First-principles data

* 1,3-dimethylimidazol-2-ylidene adsorbed on amorphous SiO2 with 4.1 Si-CH3 per nm², coverage 0.69 per nm², intact: r2SCAN+rVV10 (remark: one small patch, and a learned potential made the glass) net Bader charge of the adsorbate 0.08 e, ΔE_vac on adsorption -0.72 eV